First-principles data

W-doped InGaZnO4 (R3m, 4% of Ga sites, 4.9×10²⁰ cm⁻³), crystal with Ga and Zn in separate layers, periodic array of neutral dopants, at the undoped r2SCAN lattice, site symmetry 3m, no spin-orbit coupling
functional: LAK on r²SCAN geometries
remark: not checked against measurements
computed band gap of the undoped host: 1.980 eV